DFT results

optB88-vdW//r2SCAN+rVV10 run on amorphous WO3 with 4.1 × 10¹⁴ OH/cm² (model of W native oxide), reaction RuO4 → RuO4 (which only trades O with the surface, and is left with no bond to it), 1.46 nm² surface unit cell (remark: r2SCAN+rVV10 missed its lab check on barriers; one patch of a glass that a learned potential made; the saddle covers only part of the step; the saddle may be that of another motion) finished: activation barrier (from the adsorbed state) = 1.17 eV, transition-state energy (relative to the separated reactants) = 0.48 eV